Computed values

1. MoF* → Mo* + F* on Si-terminated tetragonal MoSi2(112): RPBE//rev-vdW-DF2 forward activation barrier from the adsorbed reactant 0.72 eV
2. SiHCl3 on Si-terminated TiSi(210) (b < c < a setting): RPBE//rev-vdW-DF2 (remark: the same calculation in rev-vdW-DF2 missed its lab check; some starts fell apart, so it may be short-lived) chemisorption or physisorption energy (negative if bound) -0.21 eV, formation energy taking HCl(g), SiH4(g) and H2(g) as reference states -2.35 eV
3. amorphous In-Ga oxide (In:Ga = 1:1), O atom (bonded to 2 In and 2 Ga; to 1 In and 2 Ga without the defect; 3.56 Å from the defect) at an O vacancy (charge +2; the missing O was bonded to 3 In and 1 Ga; nearest metals In at 2.2 Å, Ga at 2.3 Å, In at 2.5 Å, In at 2.6 Å and Ga at 3.8 Å): LAK on r2SCAN geometries (remark: such values missed their lab check; a learned potential made the glass) ¹⁷O quadrupole coupling constant (C_Q) 2.28 MHz
4. decomposition of chemisorbed or physisorbed SiF2CH3 to surface-bound SiFCH3 and F on Ni/Si-terminated NiSi(111): harmonic transition-state theory on RPBE//rev-vdW-DF2 log10(kf/s⁻¹) at 200 °C 3.6, log10(kf/s⁻¹) at 300 °C 5.1, log10(kf/s⁻¹) at 400 °C 6.2, base-10 logarithm of the per-site reverse rate constant in s⁻¹ at 300 °C and unit coverages 2.7
5. TiAl (P4/mmm), free-standing 0.42 nm thick (110) film, indices of the four-atom cell, 3 atomic layers, both faces Al-terminated: RPBE on rescaled r2SCAN geometries Fermi-level DOS per atom 0.615 states/(eV atom)
6. gas-phase DEA pathway from Mn(OH)(CO)3 to the fragment anion OH⁻ and its neutral counterpart Mn(CO)3: ωB97M-V//ωB97X-D3(BJ) (remark: not checked against measurements; the double hybrid and the other functionals disagree) thermodynamic threshold energy at 0 K 2.47 eV
7. a free-standing (11-20) film of 10 cation layers cut from wurtzite (P63mc) AlN, in-plane lattice relaxed, with areas as cut, bare: r2SCAN+rVV10 (remark: not checked against measurements) lower principal in-plane strain from the bulk's lattice (positive if tensile) 0.28 %, higher principal in-plane strain from the bulk's lattice (positive if tensile) 0.28 %, energy gained by relaxing the in-plane lattice 0.4 meV per cation
8. TiF4 adsorbed on single-layer MoS2 without a substrate, molecular adsorption, coverage 0.72 nm⁻²: r2SCAN+rVV10 shortest Ti(adsorbate)-S(surface) bond length 3.21 Å, maximum adsorption-induced Ti–F bond length change 0.007 Å
9. 3C-SiC, Ni at an interstitial site: HSE06 hybrid DFT shortest Ni–C separation, defect charge +1 1.93 Å, shortest Ni–C separation, defect charge 0 1.98 Å
10. rearranged form of amorphous SiO2 with F, one impact of a neutral 25 eV Ar atom, incident along the normal, on a line that passes 0.81 Å from F at the top and 1.47 Å from Si 1.3 Å below the top, slab at 0 K, depths below the host's highest atom, negative above it: r2SCAN molecular dynamics (remark: the total energy wasn't well conserved; one trajectory, not a mean; a learned potential made the glass) kinetic energy of the target slab 37.2 fs into the simulation 10.20 eV, kinetic energy of the target slab 47.2 fs into the simulation 9.08 eV, kinetic energy of the target slab 98.4 fs into the simulation 7.75 eV, kinetic energy of the target slab 235.2 fs into the simulation 9.41 eV, kinetic energy of the target slab 352 fs into the simulation 5.82 eV, kinetic energy of the target slab 522.2 fs into the simulation 4.09 eV
11. Si(100)-(2×1), with one NH2 and one H on each dimer, and every NH2 on the same side of the row, gain peak (mostly the bend of NH bonded to Mo and Si) in the infrared difference spectrum (after less before, reacting groups only, field normal to the surface, 20 cm-1 line width) of the step N-H* + MoO2Cl2 → N-MoO2Cl* + HCl, 1.2 nm² cell: r2SCAN+rVV10 (remark: the product may have lower forms) band position (harmonic approximation) 1160 cm⁻¹
12. the gas-phase reaction GaEt3(py) → GaEt3 + pyridine, py: pyridine: PBE0-D3(BJ) Ga-N bond length to the leaving ligand in the reactant 2.154 Å, total WMBO to the leaving ligand 0.41, reciprocal of the compliance constant of the bond that breaks 74 N/m, net Bader charge on the leaving group in the reactant 0.09 e, electronic dissociation energy with fragments kept at their geometries in the reactant 106 kJ/mol
13. gas-phase reaction ZnHF → ZnF + H: a collision-limit estimate on ωB97M-V//PBE0-D3(BJ) (remark: not checked against measurements) log10 of the upper-bound first-order rate constant (s⁻¹) in the high-pressure limit at 200 °C -21.3, log10 of the upper-bound first-order rate constant (s⁻¹) in the high-pressure limit at 300 °C -14.7, log10 of the upper-bound first-order rate constant (s⁻¹) in the high-pressure limit at 400 °C -10.0
14. m-HfO2(-111) fluorinated to 18.3 F per nm², ligand transfer F* + SiCl2(CH3)2 → Cl* + SiFCl(CH3)2, which hands Cl to a top Hf atom (originally bonded to 5 F and 3 O), 1.31 nm^2 surface supercell: r2SCAN+rVV10 (remark: the starting site has a lower form; the surface is metastable, as it has a lower form) zero-point correction to the activation barrier from the adsorbed state 0.00 eV, ZPE correction to the transition-state energy (vs. separated reactants) 0.02 eV, zero-point vibrational energy correction to the adsorption energy before reaction 0.03 eV
15. shorted FeCAP made of (001)-oriented Pca21 HfO2 and W(110) electrodes, 6 cation planes thick, bcc W strained to fit the film, abrupt single-domain model, polarization counted from cubic fluorite, at the interface that the polarization points away from: r2SCAN+rVV10 (remark: not checked against measurements) distance between the film's outermost cation plane and the first electrode plane 2.80 Å, buckling Δz of the first electrode plane 0.24 Å, area-normalized Bader charge of the adjacent half-electrode 3.28 e/nm², Bader atomic charge averaged over the film's outermost O atoms -1.25 e, maximum protrusion of film oxygen beyond the film's outermost cations 1.48 Å
16. amorphous ternary oxide containing indium and gallium in a mole ratio of 2 to 1, O atom (neighbours In at 2.07 Å (which has 6 O), In at 2.20 Å (6 O), In at 2.24 Å (6 O), In at 2.42 Å (5 O); 2.53 Å from the defect) at an O vacancy (charge +1; the missing O was bonded to 2 In and 1 Ga; nearest metals Ga at 1.9 Å, In at 2.0 Å, In at 2.7 Å, In at 3.3 Å and In at 3.5 Å): HSE06 on r2SCAN geometries (remark: a learned potential made the glass; it may ionize in a larger cell; this form is never the stable one in HSE06) integrated s spin density within the atom's PAW sphere 0.007 electrons, p contribution to the atom's net spin in its projector augmented-wave (PAW) sphere 0.041 electrons
17. wurtzite-type BeO with zinc substituted on 33.3% of the cation sites, fully relaxed, single Be32Zn16O48 SQS, single domain: HSE06 hybrid DFT (remark: not checked against measurements) piezoelectric stress constant e33 0.54 C/m2, piezoelectric stress constant e31 -0.33 C/m2, piezoelectric stress constant e15 -0.19 C/m2, effective piezoelectric stress coefficient e31,f of a clamped film -0.51 C/m2
18. surface-fluorinated α-Al2O3(0001), 15.3 F nm⁻², reaction Al(OCH3)* + F* + CH3OH(g) → Al(OCH3)2* + HF(g) at a top Al atom (originally bonded to 3 O and 3 F), 1.37 nm^2 surface supercell: HSE06-D3(BJ)//r2SCAN+rVV10 (remark: not checked against measurements; a state may be metastable) energy of reaction for ligand uptake 0.23 eV
19. reaction Si3H8* → SiH3SiHSiH3* + H* on Ru/Si-terminated CsCl-type RuSi(110) precovered with 1.2 dmbd per nm², 1.7 nm² cell, dmbd: 2,3-dimethylbutadiene: r2SCAN+rVV10//rev-vdW-DF2 (remark: not checked against measurements; an adsorbate has partly split; it may split as it lands; a bond is so stretched that an adsorbate may be little more than its pieces; an adsorbed state may be short-lived) energy of reaction with all species adsorbed separately 0.60 eV
20. dissociation step *CHCHCHC → *CHCHC + *CH on the (111) facet of Pt: RPBE//rev-vdW-DF2 forward activation barrier from the adsorbed reactant 1.41 eV
21. W(110) (clean surface), reaction [C5H7O2]* + WCl5 → Cl* + [C5H7O2]WCl4* at a full inhibitor layer of acetylacetone (enol) (bound by Hacac → C5H7O2* + ½ H2; 2.7 per nm²), supercell area 1.48 nm², p_gas = 10 Pa: transition-state theory on r2SCAN+rVV10 (remark: not checked against measurements; from a constrained structure, not a true saddle; the adsorbed precursor is ionized, so this holds only at about one per cell; the top may be a constrained point on the way into the layer; with estimated vibrations) Arrhenius Ea of the reaction from the adsorbed state at 400 °C 0.94 eV, log10 of the prefactor of the reaction from the adsorbed state in s⁻¹ at 400 °C 12.6, base-10 logarithm of the unimolecular rate constant from the adsorbed state in s⁻¹ at 400 °C 5.6, log10 of forward reaction events per site per second at 400 °C, disregarding the reverse reaction -0.3
22. gaseous MoH(CO)5, name: pentacarbonylhydridomolybdenum: ωB97M-V//ωB97X-D3(BJ) (remark: not checked against measurements) adiabatic ionization energy 7.17 eV, vertical electron affinity 2.46 eV, AEA 2.90 eV, vertical detachment energy (VDE) of the anion 3.30 eV
23. bare (101) surface of anatase TiO2, ordered monolayer of the amine C6H7N (R-NH2 → RNH2*, R = phenyl), 3.45 molecules/nm², 2 per cell: rev-vdW-DF2 (remark: this kind of calculation missed its lab check; such tilts were far too large) tail tilt ⟨θ⟩ from the surface normal 50 deg
24. AlH(N(CH3)2)* on mixed Al/Co-terminated CoAl(110): r2SCAN+rVV10//rev-vdW-DF2 (remark: the same calculation in rev-vdW-DF2 missed its lab check; the slab's lower magnetic state isn't used) formation energy relative to Al(s), CH4(g), NH3(g) and H2(g) -0.64 eV
25. gas-phase reaction Al(CH3CH(CH3)O)(CH3)2 + Si(OCH3)(OSiH3)3 → Al(CH3CH(CH3)O)(CH3O)(CH3) + Si(CH3)(OSiH3)3, second reactant: a molecular model of a methoxy group; surface modeled: silica: PBE0-D3(BJ)//ωB97X-D3(BJ) (remark: not checked against measurements) ΔH‡(298 K) relative to separated reactants on the singlet surface 8.1 kJ/mol
26. acid ionization [GaCl3(H2O)](aq) ⇌ H⁺(aq) + [GaCl3(OH)]⁻(aq): LC-ωPBE-D3(BJ)/SMD//B3LYP-D4 with no outer waters and a literature proton hydration energy (remark: the same calculation in ωB97M-V/SMD missed its lab check; the method's mean absolute error on like measurements is 4.1 log units) dissociation constant (pKa, 25 °C) -1.4
27. Cu(111) (clean surface), tetrakis(dimethylamido)zirconium adsorbed on a full inhibitor layer of acetic acid (bound by AcOH → C2H3O2* + ½ H2; 6.7 per nm²), supercell area 1.48 nm², p_gas = 10 Pa: transition-state theory on optB88-vdW//r2SCAN+rVV10 (remark: not checked against measurements; with estimated vibrations) log₁₀ of the equilibrium fractional surface coverage of the undissociated molecule at 250 °C, reactions excluded -8.4
28. gas-phase reaction AlHI2 → AlI + HI: ωB97M-V//PBE0-D3(BJ) (remark: this method missed its lab check on main-group barriers) one-step enthalpy of activation, 298 K 249.6 kJ/mol
29. polar Pca2₁ ZrO2 containing Sc on 6.25% of cation sites together with compensating O-site vacancies on 1.56% of O sites, polar-phase (001) in-plane lattice, ε∥ = 0%, this phase in its lowest-energy epitaxial orientation, single quasirandom Zr30Sc2O63 supercell: HSE06 on r2SCAN+rVV10 geometries (remark: not checked against measurements) highest occupied level relative to that of the polar Pca2_1 film, aligned at the anions 0.00 eV, ΔEC relative to the polar Pca21 film (aligned at the anions) 0.00 eV
30. β-Ga2O3 (No. 12), Ga interstitial, total magnetic moment 0 μB for q = +3 and 1 μB for q = +2: r2SCAN + one-dimensional multiphonon theory with HSE06 coupling (remark: one charge is never the lowest (negative U); from an extrapolated curve; near or past the s-wave limit, so it only shows fast capture; such values missed their lab check badly, and real capture can be far faster) σn (direct multiphonon, 300 K, q = +3) 1.2e-13 cm²
31. C (Fd-3m), Si on C's site, neutral, 1e20 defects/cm³: r2SCAN + T-matrix and Boltzmann transport (remark: this method missed its lab check) mean phonon-defect scattering rate at 4 THz (force-constant perturbation only) 0.065 ns⁻¹, mean phonon-defect scattering rate at 6 THz (force-constant perturbation only) 0.34 ns⁻¹, mean phonon-defect scattering rate at 8 THz (force-constant perturbation only) 1.2 ns⁻¹, mean phonon-defect scattering rate at 12 THz (force-constant perturbation only) 7.3 ns⁻¹, mean phonon-defect scattering rate at 16 THz (force-constant perturbation only) 56 ns⁻¹, mean phonon-defect scattering rate at 24 THz (force-constant perturbation only) 66 ns⁻¹
32. N on O's site in amorphous InGaZnO4, at an O site originally bonded to Zn at 1.92 Å, Zn at 1.95 Å, In at 2.09 Å, Zn at 2.22 Å: HISS (remark: a learned potential made the glass; not checked against measurements, and a related check on crystals missed; one site in one model) O vacancy filling energy relative to ½N2 (q = 0 empty, q = -1 filled, EF at the CBM, negative if exothermic) 0.20 eV, O vacancy filling energy relative to ½N2 (q = +2 empty, q = -1 filled, EF at the CBM, negative if exothermic) -0.89 eV